{"compound": "TmAg2In", "space_group": "Fm-3m", "system": "(110) surface, 9.7 Å film", "method": "DFT (PBEsol)", "theoretical band gap [eV]": 0.0}
{"compound": "K2CdGeSeS3", "space_group": "Cm", "method": "DFT (PBEsol)", "theoretical band gap [eV]": 2.2}
{"compound": "RuCo3", "space_group": "P-6m2", "method": "DFT (r2SCAN)", "theoretical band gap [eV]": 0.0}
{"compound": "GaAl3P3As", "space_group": "P3m1", "system": "(11-20) surface, 3.9 Å film", "method": "HISS", "theoretical band gap [eV]": 3.1}
{"compound": "Ca6NiAs2", "space_group": "P-62m", "system": "(10-10) slab, film 13.6 angstroms in thickness", "method": "DFT (LDA)", "theoretical band gap [eV]": 0.0}
{"compound": "TiSnS3Se", "space_group": "Imm2", "system": "(110) slab, film 10.1 angstroms in thickness", "method": "r2SCAN+SOC", "theoretical band gap [eV]": 0.8}
{"compound": "NiHfAs2", "system": "(001) film, about 13 Å thick (on the ordered crystal's own axes)", "method": "DFT (LDA)", "theoretical band gap [eV]": 0.0}
{"compound": "Co2PtCu2", "space_group": "Immm", "system": "(110) slab, film 4.2 angstroms in thickness", "method": "hybrid DFT (HSE06)", "theoretical band gap [eV]": 0.0}
{"compound": "TiNi3Al4", "space_group": "I4/mmm", "system": "(100) surface, 9.7 Å film", "method": "HSEsol", "theoretical band gap [eV]": 0.0}
{"compound": "Ta3MoSi2", "space_group": "Fmm2", "system": "(110) slab, film 8.7 angstroms in thickness", "method": "HSE12s+SOC", "theoretical band gap [eV]": 0.0}
{"compound": "RaCd2P2", "space_group": "I4/mmm", "system": "(100) slab, film 8.5 angstroms in thickness", "method": "hybrid DFT (HSE06)", "theoretical band gap [eV]": 0.5}
{"compound": "Ba2ThCu2Se5", "space_group": "C2/m", "method": "hybrid DFT (HSE06)", "theoretical band gap [eV]": 1.6}
{"compound": "HfSTe", "space_group": "P2/m", "method": "DFT (PBEsol)", "theoretical band gap [eV]": 0.0}
{"compound": "MnFe5GeGa", "space_group": "Amm2", "method": "HSEsol", "theoretical band gap [eV]": 0.0}
{"compound": "NbNi2Al5", "space_group": "I4/mmm", "system": "(100) slab, film 3.9 angstroms in thickness", "method": "r2SCAN+rVV10", "theoretical band gap [eV]": 0.0}
{"compound": "Co4Ga3Al", "space_group": "P4/mmm", "system": "(110) slab, film 6.0 angstroms in thickness", "method": "DFT (r2SCAN)", "theoretical band gap [eV]": 0.0}
{"compound": "Rh2NiAl3", "space_group": "P4/mmm", "method": "optB88-vdW", "theoretical band gap [eV]": 0.0}
{"compound": "Ti3NbFe2", "space_group": "P4/mmm", "system": "(110) slab, film 4.1 angstroms in thickness", "method": "DFT (r2SCAN)", "theoretical band gap [eV]": 0.0}
{"compound": "Mg2FeGa3", "space_group": "Cmcm", "system": "(010) slab, film 8.5 angstroms in thickness", "method": "hybrid DFT (HSE06)", "theoretical band gap [eV]": 0.0}
{"compound": "TiV3", "space_group": "Cmcm", "system": "(010) slab, film 8.6 angstroms in thickness", "method": "hybrid DFT (HSE06)", "theoretical band gap [eV]": 0.0}
{"compound": "TaWS2Se2", "space_group": "Cm", "system": "2D form, 3 monolayers", "method": "r2SCAN+D3(BJ)", "theoretical band gap [eV]": 0.0}
{"compound": "YAu4", "space_group": "C2/m", "system": "(001) surface, 9.4 Å film", "method": "HISS", "theoretical band gap [eV]": 0.0}
{"compound": "Rb2MnCu2Te4", "space_group": "C2/m", "method": "PBEsol+DMFT", "theoretical band gap [eV]": 0.0}
{"compound": "Pt5NiGe4", "space_group": "Amm2", "system": "(010) slab, film 5.2 angstroms in thickness", "method": "hybrid DFT (HSE06)", "theoretical band gap [eV]": 0.0}